Calculated properties

Task: estimate the r2SCAN+rVV10 result for amorphous silicon niobium lanthanum oxide (Nb/(Si+Nb+La) = 0.27, La/(Si+Nb+La) = 0.05) (remark: a learned potential made the glass; the cells have voids).
Answer: harmonic specific heat at 100 K 0.234 J/(g K), harmonic specific heat at 150 K 0.351 J/(g K), harmonic specific heat at 200 K 0.446 J/(g K), harmonic specific heat at 250 K 0.524 J/(g K), harmonic specific heat at 300 K 0.588 J/(g K) and harmonic specific heat at 400 K 0.682 J/(g K)

Q: What does r2SCAN give for amorphous Co–Nb–Si–B (58 at.% Co, 16 at.% Nb, 16 at.% Si and 10 at.% B) (remark: a learned potential made the glass)?
A: The harmonic specific heat at 500 K is 0.434 J/(g K) and the harmonic specific heat at 600 K is 0.440 J/(g K).

Task: estimate the r2SCAN+rVV10 result for amorphous tin aluminum indium gallium oxide (Al/(Sn+Al+In+Ga) = 0.25, In/(Sn+Al+In+Ga) = 0.24, Ga/(Sn+Al+In+Ga) = 0.22) (remark: a learned potential made the glass).
Answer: harmonic specific heat at 500 K 0.525 J/(g K) and harmonic specific heat at 600 K 0.545 J/(g K)

Q: What does r2SCAN+rVV10 give for amorphous Ge–As–Se (34 at.% Ge, 26 at.% As and 40 at.% Se) (remark: a learned potential made the glass)?
A: The harmonic specific heat at 100 K is 0.222 J/(g K), the harmonic specific heat at 150 K is 0.269 J/(g K), the harmonic specific heat at 200 K is 0.292 J/(g K), the harmonic specific heat at 250 K is 0.304 J/(g K), the harmonic specific heat at 300 K is 0.312 J/(g K) and the harmonic specific heat at 400 K is 0.319 J/(g K).